Relaxed structures from a DFT study of Te on Si's site at the 90° Shockley partial in Si (Fd-3m)

They can include metastable forms and reference structures, such as a clean host or a free molecule. Learned potentials proposed many of the starting structures, and made any amorphous part.

The defect in the dipole's cell (Si575Te, charge +2), relaxed in r2SCAN:
576
Lattice="18.8433 -18.9121 -0.0004 21.0148 18.9121 -0.0003 0 0 15.3992" pbc="T T T"
Si 16.48 -12.98 0.034
Si 23.091 -12.998 0.042
Si 18.691 -12.199 0.033
Si 25.263 -12.166 0.037
Si 11.941 -9.837 0.024
Si 7.477 -6.653 0.046
Si 9.707 -5.785 0.043
Si 30.777 3.408 0.035
Si 30.744 5.818 0.029
Si 32.975 6.68 0.036
Si 26.27 9.041 0.007
Si 21.792 9.847 -0.001
Si 28.502 9.862 0.026
Si 15.173 12.176 0.02
Si 21.758 12.208 0.032
Si 17.351 12.996 0.025
Si 23.974 12.993 0.043
Si 21.017 -16.156 0.092
Si 16.593 -15.337 0.068
Si 9.693 -3.37 0.065
Si 31.815 -2.912 0.072
Si 5.069 -2.751 0.101
Si 38.014 -0.392 0.133
Si 35.404 2.773 0.067
Si 8.654 2.895 0.127
Si 4.349 3.562 0.097
Si 17.257 15.345 0.068
Si 23.874 15.354 0.082
Si 19.434 16.156 0.076
Si 2.486 0.398 0.177
Si 35.79 0.423 0.151
Si 4.743 -0.396 0.253
Si 31.449 -0.626 0.422
Si 9.091 0.617 0.531
Si 29.239 -0.616 1.385
Si 11.358 0.629 1.427
Si 24.673 0.452 1.623
Si 15.736 -0.394 1.694
Si 26.453 -3.596 1.79
Si 13.144 -3.471 1.824
Si 19.878 -3.549 1.835
Si 28.663 -2.864 1.783
Si 22.118 -2.761 1.819
Si 15.443 -2.738 1.823
Si 22.426 -0.416 1.817
Si 17.997 0.4 1.763
Si 18.287 2.748 1.822
Si 11.78 2.909 1.785
Si 13.993 3.601 1.805
Si 20.524 3.553 1.838
Si 14.057 5.939 1.843
Si 21.95 -9.852 1.919
Si 15.308 -9.824 1.923
Si 28.528 -9.802 1.866
Si 17.537 -9.051 1.914
Si 24.148 -9.049 1.91
Si 30.738 -6.769 1.859
Si 17.556 -6.69 1.876
Si 24.162 -6.704 1.872
Si 19.788 -5.909 1.871
Si 26.374 -5.942 1.851
Si 13.087 -5.849 1.877
Si 25.045 2.763 1.872
Si 27.375 3.431 1.86
Si 27.383 5.834 1.903
Si 20.638 5.912 1.873
Si 29.629 6.647 1.948
Si 16.261 6.71 1.867
Si 22.874 6.694 1.886
Si 9.693 6.794 1.861
Si 29.621 9.047 1.949
Si 16.284 9.055 1.902
Si 22.907 9.059 1.919
Si 11.905 9.822 1.866
Si 25.14 9.84 1.929
Si 18.481 9.855 1.914
Si 17.71 -16.142 2.008
Si 19.906 -15.352 2.01
Si 13.131 -12.983 1.962
Si 19.796 -12.997 1.966
Si 15.352 -12.191 1.954
Si 21.994 -12.205 1.961
Si 10.827 -9.014 1.951
Si 10.83 -6.613 1.955
Si 32.921 -5.969 1.952
Si 6.322 -5.888 1.977
Si 32.862 -3.636 2.011
Si 6.246 -3.516 2.014
Si 35.006 -2.764 1.996
Si 8.466 -2.65 2.026
Si 32.043 2.713 1.969
Si 5.446 2.764 2.033
Si 34.248 3.563 1.982
Si 7.574 3.656 2.039
Si 7.515 5.987 1.968
Si 18.445 12.209 1.95
Si 25.112 12.213 1.962
Si 20.643 13.001 1.962
Si 20.54 15.357 2.002
Si 22.737 16.148 2.014
Si 1.42 -0.403 2.099
Si 34.788 -0.4 2.088
Si 39.028 0.409 2.086
Si 5.809 0.417 2.203
Si 32.59 0.391 2.166
Si 8.088 -0.313 2.39
Si 12.373 -0.304 3.42
Si 29.327 0.404 3.529
Si 14.665 0.409 3.595
Si 29.637 -3.704 3.734
Si 12.023 -2.645 3.741
Si 19.061 -0.402 3.693
Si 21.311 0.42 3.707
Si 15 2.752 3.721
Si 17.222 3.544 3.749
Si 10.779 3.757 3.735
Si 18.632 -9.854 3.847
Si 25.231 -9.831 3.841
Si 20.845 -9.077 3.841
Si 27.43 -9.057 3.793
Si 14.193 -9.025 3.845
Si 14.204 -6.652 3.807
Si 20.85 -6.726 3.805
Si 27.432 -6.735 3.781
Si 23.064 -5.957 3.8
Si 29.642 -6.021 3.775
Si 16.456 -5.896 3.797
Si 23.082 -3.611 3.771
Si 16.543 -3.536 3.755
Si 25.336 -3.059 3.766
Si 18.802 -2.752 3.758
Si 28.651 2.696 3.757
Si 21.61 2.765 3.761
Si 23.876 3.542 3.771
Si 17.328 5.901 3.786
Si 23.988 5.909 3.806
Si 10.787 6.061 3.774
Si 13.003 6.744 3.771
Si 19.543 6.701 3.8
Si 26.246 6.665 3.809
Si 13.005 9.065 3.788
Si 19.576 9.059 3.834
Si 26.269 9.051 3.847
Si 15.2 9.844 3.831
Si 21.792 9.847 3.846
Si 21.017 -16.156 3.944
Si 16.575 -15.347 3.927
Si 16.467 -12.989 3.89
Si 23.091 -12.998 3.893
Si 18.68 -12.211 3.886
Si 25.264 -12.165 3.887
Si 11.959 -9.809 3.875
Si 7.479 -6.654 3.896
Si 9.709 -5.786 3.893
Si 9.695 -3.371 3.915
Si 31.745 -2.788 3.901
Te 25.83 -0.524 3.894
Si 35.379 2.768 3.934
Si 30.881 3.517 3.887
Si 4.35 3.562 3.947
Si 30.798 5.889 3.878
Si 33.014 6.722 3.887
Si 28.504 9.859 3.876
Si 15.168 12.179 3.872
Si 21.759 12.208 3.881
Si 17.344 13.005 3.879
Si 23.975 12.993 3.891
Si 17.247 15.358 3.924
Si 23.875 15.353 3.932
Si 19.425 16.162 3.934
Si 5.07 -2.751 3.952
Si 37.96 -0.392 4.023
Si 2.49 0.399 4.032
Si 8.654 2.895 3.977
Si 4.745 -0.396 4.104
Si 31.486 -0.423 4.051
Si 35.705 0.411 4.066
Si 9.094 0.616 4.381
Si 28.254 -0.653 5.291
Si 11.362 0.629 5.276
Si 15.736 -0.395 5.546
Si 28.546 -2.945 5.629
Si 17.995 0.399 5.617
Si 11.782 2.91 5.634
Si 28.526 -9.803 5.717
Si 30.736 -6.78 5.699
Si 17.546 -6.698 5.731
Si 24.124 -6.745 5.737
Si 26.339 -6.037 5.725
Si 13.086 -5.851 5.728
Si 19.777 -5.918 5.729
Si 26.37 -3.722 5.738
Si 19.858 -3.559 5.696
Si 13.144 -3.472 5.675
Si 22.089 -2.769 5.712
Si 15.442 -2.74 5.674
Si 22.268 -0.415 5.662
Si 18.285 2.746 5.671
Si 24.995 2.767 5.688
Si 27.343 3.439 5.652
Si 13.995 3.6 5.654
Si 20.522 3.553 5.69
Si 27.368 5.839 5.713
Si 14.058 5.938 5.691
Si 20.637 5.911 5.721
Si 16.263 6.709 5.715
Si 22.872 6.696 5.732
Si 9.693 6.793 5.71
Si 16.284 9.053 5.749
Si 11.906 9.814 5.709
Si 13.113 -12.998 5.823
Si 19.789 -13.005 5.818
Si 15.338 -12.203 5.812
Si 21.986 -12.219 5.813
Si 21.935 -9.87 5.773
Si 15.3 -9.834 5.777
Si 17.529 -9.06 5.769
Si 24.129 -9.079 5.765
Si 10.824 -9.019 5.803
Si 10.828 -6.616 5.807
Si 6.323 -5.888 5.826
Si 32.9 -5.938 5.781
Si 32.828 -3.591 5.821
Si 34.977 -2.75 5.849
Si 24.443 0.468 5.832
Si 7.515 5.987 5.819
Si 29.622 6.636 5.796
Si 29.618 9.04 5.803
Si 22.907 9.06 5.765
Si 25.139 9.84 5.775
Si 18.481 9.855 5.761
Si 18.444 12.21 5.798
Si 25.113 12.213 5.81
Si 20.643 13 5.81
Si 17.706 -16.146 5.861
Si 19.902 -15.358 5.861
Si 6.248 -3.516 5.864
Si 8.468 -2.65 5.876
Si 1.421 -0.405 5.949
Si 39.029 0.407 5.94
Si 31.994 2.708 5.861
Si 5.447 2.764 5.883
Si 34.217 3.544 5.855
Si 7.575 3.656 5.889
Si 20.538 15.356 5.851
Si 22.736 16.147 5.864
Si 34.567 -0.409 5.982
Si 32.254 0.349 6.112
Si 5.812 0.417 6.053
Si 8.092 -0.313 6.24
Si 12.374 -0.304 7.271
Si 14.666 0.409 7.448
Si 27.801 0.361 7.37
Si 29.63 -6.046 7.605
Si 29.624 -3.733 7.585
Si 23.152 -3.569 7.637
Si 16.532 -3.544 7.61
Si 18.787 -2.758 7.62
Si 25.362 -2.786 7.62
Si 12.023 -2.645 7.592
Si 19.032 -0.404 7.567
Si 25.587 -0.43 7.626
Si 21.268 0.416 7.605
Si 28.384 2.669 7.617
Si 15.001 2.752 7.572
Si 21.605 2.761 7.613
Si 17.223 3.543 7.6
Si 23.875 3.552 7.627
Si 10.782 3.757 7.585
Si 17.329 5.899 7.635
Si 10.788 6.062 7.624
Si 13.005 6.745 7.62
Si 19.544 6.7 7.65
Si 26.246 6.66 7.649
Si 13.005 9.066 7.635
Si 16.466 -12.991 7.742
Si 23.089 -13.003 7.745
Si 18.679 -12.21 7.737
Si 25.261 -12.173 7.739
Si 18.635 -9.852 7.699
Si 11.932 -9.847 7.727
Si 25.226 -9.842 7.695
Si 20.848 -9.067 7.693
Si 27.428 -9.082 7.654
Si 14.171 -9.05 7.697
Si 27.427 -6.769 7.652
Si 7.479 -6.655 7.746
Si 14.191 -6.669 7.659
Si 20.862 -6.711 7.66
Si 16.444 -5.907 7.651
Si 23.074 -5.922 7.657
Si 9.708 -5.786 7.744
Si 30.722 5.8 7.739
Si 23.983 5.914 7.654
Si 32.958 6.666 7.741
Si 26.268 9.046 7.691
Si 19.577 9.058 7.682
Si 21.793 9.846 7.694
Si 15.197 9.854 7.669
Si 28.502 9.859 7.727
Si 15.16 12.194 7.701
Si 21.759 12.207 7.729
Si 17.34 13.006 7.723
Si 23.975 12.992 7.74
Si 21.016 -16.159 7.793
Si 16.571 -15.35 7.779
Si 9.696 -3.371 7.765
Si 31.754 -2.861 7.776
Si 5.071 -2.752 7.8
Si 35.375 2.762 7.787
Si 8.657 2.895 7.826
Si 30.737 3.383 7.753
Si 4.349 3.558 7.798
Si 17.237 15.359 7.767
Si 23.876 15.352 7.78
Si 19.417 16.159 7.778
Si 37.928 -0.398 7.851
Si 2.491 0.396 7.88
Si 35.657 0.399 7.888
Si 4.747 -0.397 7.953
Si 31.268 -0.585 8.129
Si 9.099 0.617 8.23
Si 29.016 -0.632 9.084
Si 11.366 0.63 9.127
Si 15.726 -0.395 9.406
Si 30.734 -6.777 9.545
Si 19.872 -3.554 9.548
Si 26.414 -3.612 9.534
Si 13.14 -3.474 9.527
Si 28.619 -2.905 9.488
Si 15.437 -2.741 9.529
Si 22.342 -0.399 9.519
Si 17.98 0.401 9.486
Si 24.572 0.418 9.539
Si 18.285 2.747 9.525
Si 11.784 2.911 9.485
Si 27.267 3.497 9.547
Si 13.997 3.601 9.505
Si 20.524 3.553 9.545
Si 14.059 5.94 9.542
Si 21.946 -9.857 9.622
Si 15.295 -9.84 9.626
Si 28.529 -9.813 9.574
Si 17.526 -9.061 9.618
Si 24.142 -9.056 9.614
Si 17.548 -6.699 9.581
Si 24.155 -6.715 9.581
Si 32.912 -5.971 9.638
Si 13.082 -5.854 9.579
Si 19.778 -5.912 9.58
Si 26.359 -5.949 9.559
Si 22.101 -2.75 9.554
Si 24.966 2.754 9.553
Si 20.637 5.911 9.572
Si 27.344 5.872 9.586
Si 16.264 6.71 9.561
Si 22.872 6.698 9.585
Si 9.695 6.786 9.564
Si 16.283 9.057 9.59
Si 22.906 9.06 9.616
Si 11.904 9.815 9.556
Si 25.14 9.837 9.623
Si 18.482 9.854 9.61
Si 18.443 12.208 9.643
Si 17.707 -16.147 9.708
Si 19.904 -15.355 9.709
Si 13.101 -13.014 9.669
Si 19.794 -13.001 9.667
Si 15.328 -12.21 9.659
Si 21.991 -12.209 9.663
Si 10.819 -9.023 9.653
Si 10.826 -6.619 9.657
Si 6.322 -5.888 9.675
Si 32.846 -3.639 9.688
Si 6.248 -3.517 9.712
Si 34.982 -2.758 9.7
Si 8.468 -2.651 9.725
Si 31.971 2.665 9.702
Si 5.449 2.762 9.732
Si 34.194 3.528 9.696
Si 7.576 3.654 9.739
Si 7.516 5.984 9.669
Si 29.604 6.634 9.653
Si 29.615 9.038 9.653
Si 25.113 12.21 9.658
Si 20.643 12.997 9.658
Si 20.537 15.354 9.696
Si 22.735 16.144 9.71
Si 1.411 -0.408 9.789
Si 34.606 -0.413 9.846
Si 39.012 0.403 9.77
Si 5.818 0.417 9.9
Si 32.317 0.32 9.995
Si 8.095 -0.314 10.087
Si 12.372 -0.304 11.126
Si 28.041 0.321 11.112
Si 14.664 0.411 11.307
Si 29.652 -3.749 11.429
Si 25.411 -2.751 11.447
Si 12.021 -2.645 11.443
Si 19.056 -0.402 11.417
Si 25.756 -0.41 11.354
Si 21.302 0.412 11.444
Si 28.414 2.658 11.441
Si 15.002 2.754 11.425
Si 10.781 3.754 11.437
Si 18.641 -9.846 11.546
Si 25.231 -9.835 11.542
Si 20.855 -9.057 11.54
Si 27.426 -9.06 11.496
Si 14.173 -9.047 11.546
Si 14.194 -6.668 11.508
Si 20.878 -6.7 11.505
Si 27.427 -6.74 11.483
Si 29.642 -6.053 11.464
Si 16.446 -5.904 11.5
Si 23.092 -5.899 11.499
Si 16.537 -3.542 11.46
Si 23.191 -3.544 11.467
Si 18.794 -2.754 11.467
Si 21.608 2.76 11.47
Si 17.225 3.546 11.454
Si 23.868 3.555 11.48
Si 17.329 5.903 11.486
Si 23.978 5.915 11.511
Si 10.789 6.057 11.477
Si 13.003 6.746 11.47
Si 19.547 6.698 11.502
Si 26.231 6.682 11.516
Si 13.005 9.068 11.485
Si 19.577 9.056 11.532
Si 15.203 9.837 11.522
Si 21.795 9.841 11.548
Si 21.021 -16.157 11.639
Si 16.571 -15.348 11.623
Si 16.467 -12.989 11.587
Si 23.092 -12.999 11.592
Si 18.681 -12.205 11.584
Si 25.264 -12.168 11.587
Si 11.935 -9.845 11.576
Si 7.477 -6.654 11.596
Si 9.707 -5.786 11.593
Si 9.694 -3.371 11.615
Si 31.781 -2.888 11.636
Si 5.071 -2.753 11.648
Si 35.375 2.76 11.628
Si 30.746 3.388 11.595
Si 4.352 3.562 11.645
Si 30.731 5.802 11.585
Si 32.961 6.669 11.589
Si 26.262 9.059 11.55
Si 28.5 9.861 11.577
Si 15.172 12.169 11.556
Si 21.76 12.203 11.579
Si 17.346 13 11.573
Si 23.976 12.986 11.59
Si 23.877 15.348 11.628
Si 17.247 15.352 11.615
Si 19.425 16.157 11.626
Si 37.954 -0.397 11.703
Si 2.496 0.398 11.714
Si 35.695 0.402 11.741
Si 8.655 2.894 11.677
Si 4.749 -0.398 11.795
Si 31.342 -0.608 12.007
Si 9.092 0.616 12.082
Si 29.086 -0.616 12.957
Si 11.358 0.629 12.978
Si 28.654 -2.892 13.329
Si 15.739 -0.395 13.258
Si 22.426 -0.396 13.339
Si 18.003 0.4 13.335
Si 24.69 0.408 13.296
Si 11.782 2.909 13.336
Si 28.526 -9.803 13.417
Si 30.741 -6.782 13.402
Si 17.557 -6.693 13.428
Si 24.166 -6.703 13.423
Si 13.084 -5.852 13.427
Si 19.789 -5.905 13.423
Si 26.371 -5.934 13.402
Si 26.443 -3.596 13.365
Si 13.142 -3.472 13.376
Si 19.89 -3.546 13.389
Si 15.439 -2.739 13.376
Si 22.125 -2.742 13.383
Si 18.29 2.748 13.379
Si 24.998 2.75 13.388
Si 20.529 3.55 13.399
Si 27.296 3.489 13.376
Si 13.993 3.604 13.355
Si 14.057 5.944 13.393
Si 20.639 5.909 13.429
Si 27.356 5.866 13.429
Si 16.263 6.711 13.415
Si 22.875 6.69 13.445
Si 9.692 6.793 13.411
Si 16.284 9.055 13.448
Si 11.906 9.813 13.411
Si 17.718 -16.141 13.55
Si 13.11 -13.007 13.515
Si 19.8 -12.995 13.513
Si 15.336 -12.204 13.506
Si 21.996 -12.203 13.51
Si 15.301 -9.835 13.473
Si 21.952 -9.85 13.468
Si 17.532 -9.055 13.466
Si 10.821 -9.019 13.501
Si 24.148 -9.047 13.461
Si 10.827 -6.617 13.506
Si 32.926 -5.992 13.488
Si 6.32 -5.887 13.526
Si 32.879 -3.666 13.536
Si 31.99 2.669 13.543
Si 34.209 3.535 13.541
Si 7.515 5.986 13.518
Si 29.612 6.638 13.498
Si 29.618 9.041 13.501
Si 22.907 9.056 13.475
Si 25.14 9.836 13.485
Si 18.483 9.852 13.46
Si 18.447 12.205 13.493
Si 25.111 12.21 13.515
Si 20.646 12.996 13.507
Si 20.542 15.351 13.544
Si 19.912 -15.35 13.555
Si 6.245 -3.516 13.563
Si 35.004 -2.763 13.551
Si 8.465 -2.65 13.575
Si 1.438 -0.405 13.63
Si 39.058 0.412 13.605
Si 5.446 2.763 13.582
Si 7.574 3.655 13.589
Si 22.74 16.144 13.558
Si 34.658 -0.412 13.694
Si 32.385 0.328 13.841
Si 5.807 0.416 13.751
Si 8.087 -0.314 13.939
Si 12.369 -0.304 14.972
Si 28.123 0.338 14.987
Si 14.659 0.411 15.148
Si 25.83 -0.419 15.169
Si 27.427 -9.058 15.345
Si 27.433 -6.738 15.325
Si 29.647 -6.043 15.318
Si 16.451 -5.901 15.346
Si 23.099 -5.899 15.342
Si 29.664 -3.735 15.277
Si 16.541 -3.539 15.305
Si 23.198 -3.543 15.302
Si 18.802 -2.753 15.306
Si 25.419 -2.751 15.278
Si 12.021 -2.645 15.291
Si 19.093 -0.405 15.263
Si 21.366 0.407 15.27
Si 28.45 2.674 15.28
Si 14.998 2.754 15.272
Si 21.628 2.757 15.323
Si 17.22 3.547 15.301
Si 23.9 3.527 15.327
Si 10.779 3.757 15.285
Si 17.327 5.903 15.337
Si 10.787 6.062 15.324
Si 13.002 6.748 15.323
Si 13.004 9.07 15.341
Si 18.647 -9.84 15.394
Si 25.231 -9.832 15.389
Si 20.861 -9.053 15.388
Si 14.179 -9.041 15.393
Si 14.198 -6.662 15.356
Si 20.883 -6.695 15.351
Si 23.996 5.899 15.369
Si 19.542 6.702 15.352
Si 26.255 6.651 15.377
Si 19.575 9.06 15.384
Si 15.202 9.842 15.379
